DFT results

monolayer PtS2 on a polar monolayer of α-In2Se3-type Ga2Te3, 2×2 on √3×√3 cells, rotated by 30°, the polar layer strained to fit, the polar layer's dipole away from PtS2, which lies on its sixfold side by rev-vdW-DF2 (remark: not checked against measurements; rough, as the gap is nearly or fully closed) → energy of the PtS₂ conduction band minimum minus that of the polar layer 0.579 eV, EC of PtS₂ relative to E_vac on the polar-layer side of the stack -3.841 eV